{"compound": "cubic tantalum carbide (TaC)", "space_group": "Fm-3m", "system": "vacancy-mediated Si diffusion, replacing tantalum, with a tantalum-site vacancy as its partner", "method": "DFT-r2SCAN", "Bader charge of Si (in the lowest state) [e]": 2.57, "magnetic moment of Si (in the lowest state) [μB]": 0.0, "relaxation volume (in the lowest state) [Å³]": -5.5, "shortest Si-C distance (in the lowest state) [Å]": 1.96}
{"compound": "isolated neutral Sc–Cr diatomic system", "system": "lowest-energy state found, with respect to the isolated atoms", "method": "scalar-relativistic ωB97M-V", "remark": "not checked against measurements", "interaction energy (0.2 Å apart) [eV]": 9547.0, "interaction energy (0.25 Å apart) [eV]": 5956.2, "interaction energy (0.3 Å apart) [eV]": 3861.7, "interaction energy (0.35 Å apart) [eV]": 2585.5, "interaction energy (0.4 Å apart) [eV]": 1797.9, "interaction energy (0.45 Å apart) [eV]": 1298.5}
{"compound": "β-Si3N4(0001) surface bearing 6.0 NH2 and 6.0 NH per nm², with 4.0 HCl per nm² adsorbed", "system": "removal of one surface atom as NH3(g), 1.50 nm² slab cell", "method": "rev-vdW-DF2//r2SCAN+rVV10", "remark": "not checked against measurements; an upper bound", "removal energy (at the easiest site found, with any ligands taken from the surface) [eV]": 0.56}
{"compound": "amorphous InGaZnO4 (cooled at 270 K/ps)", "system": "In atom (bonded to 6 O; 3.06 Å from the defect) at an O vacancy holding one H (charge +1; as H on metal; the missing O was bonded to 1 In, 1 Ga and 1 Zn; nearest metals Ga at 2.0 Å, In at 2.1 Å, Zn at 2.7 Å, In at 3.1 Å and Ga at 3.4 Å)", "method": "DFT-r2SCAN", "remark": "such values missed their lab check, which had only other elements; a learned potential made the glass", "quadrupole coupling C_Q of ¹¹⁵In [MHz]": 167, "field-gradient asymmetry η": 0.40}
{"compound": "B-Ta2O5", "space_group": "C2/c", "system": "interstitial Pt, with the pure elements as reservoirs", "method": "r2SCAN with HSE06 band edges", "remark": "a lower state may be missing; an unsure finite-size correction; not checked against measurements", "formation energy with Fermi level in mid gap [eV]": 2.21, "most stable charge with Fermi level in mid gap [e]": 4}
{"compound": "the reaction cyclo[CCH(O)CH2CH2CCHCHCH]* → cyclo[C(O)CCHCHCHCCH2CH2]* + H* on Rh(211)", "method": "harmonic transition-state theory on RPBE//rev-vdW-DF2", "log10 of the forward rate constant in s⁻¹ (200 °C)": 8.3, "log10 of the forward rate constant in s⁻¹ (300 °C)": 9.3, "log10 of the forward rate constant in s⁻¹ (400 °C)": 10.0, "log10 of the backward rate constant in s⁻¹ (300 °C, per site at unit coverages)": 5.1}
{"compound": "Al,Ga-codoped t-Hf0.5Zr0.5O2 (P42/nmc) with 6.25% Al and 6.25% Ga on the cation sublattice and 3.12% of O sites vacant for charge compensation", "system": "stress-free, Hf14Zr14Al2Ga2O62 SQS supercell, one configuration", "method": "HSE06 on r2SCAN+rVV10 geometries", "remark": "not checked against measurements; the tetragonal cell is distorted, and is tetragonal only on average", "theoretical band gap (counting any defect levels) [eV]": 5.52}
{"compound": "adsorbed I atoms on γ-TiAl(110) with Al termination", "system": "slab cell with a surface area of 1.37 nm²", "method": "rev-vdW-DF2", "remark": "not checked against measurements; the surface itself rearranges", "mean formation energy per adsorbate (4.4 per nm², against I2(g)) [eV]": -1.49, "mean formation energy per adsorbate (5.1 per nm², against I2(g)) [eV]": -1.48, "mean formation energy per adsorbate (6.6 per nm², against I2(g)) [eV]": -1.49, "mean formation energy per adsorbate (7.3 per nm², against I2(g)) [eV]": -1.42}
{"compound": "bare Ru(0001)", "system": "tetrakis(tert-butoxo)hafnium adsorbed on a full inhibitor layer of butylphosphonic acid (bound by BuPO3H2 → PC4H10O3* + ½ H2; 5.7 per nm²), less one molecule per cell,, 1.57 nm² cell", "method": "r2SCAN+rVV10", "remark": "the reference layer relaxed to a lower form", "shortest distance from the molecule's H to an inhibitor's H [Å]": 2.20, "height of the precursor's Hf above the undisturbed layer's top heavy atom [Å]": 2.8, "net Bader charge of the adsorbed molecule [e]": 0.02}
{"compound": "Al", "space_group": "Fm-3m", "system": "cleavage through a sheet of Bi on Al sites in the (111) plane, 3.63 Bi per nm² or 1 per 4 primitive cells of the plane, neutral cell, cut between atomic planes 2.30 Å apart, with Bi on the relaxed surface after cleaving", "method": "DFT-r2SCAN", "Bader charge of Bi [e]": -0.47, "shortest Bi-Al distance [Å]": 3.079, "height of Bi above the outermost host atom [Å]": 1.24}
{"compound": "(101) surface of α-cristobalite SiO2 with a single-silanol density of 4.9 nm⁻²", "system": "etch step (*O)2SiF2 + NH3(g) → (*O)SiF2(NH2) + *OH (NH3 breaking the Si-O back bond; once the site has reacted with 1 HF), A_cell = 1.63 nm²", "method": "rev-vdW-DF2//r2SCAN+rVV10", "remark": "r2SCAN+rVV10 missed its lab check on barriers", "activation barrier (from the adsorbed state) [eV]": 1.37, "transition-state energy (relative to the separated reactants) [eV]": 0.68, "reverse barrier [eV]": 0.44}
{"compound": "substrate-free HfO2 film with a thickness of 4 cation layers, cut parallel to the (111) plane of the polar Pca21 crystal", "system": "polar axis along c, clean surfaces", "method": "r2SCAN+rVV10", "remark": "not checked against measurements", "energy of the crystal that it was cut from relative to the bulk monoclinic (P21/c) phase [meV per cation]": 44.8, "vacuum level at the polarization's positive face minus that at its negative face [eV]": -1.76}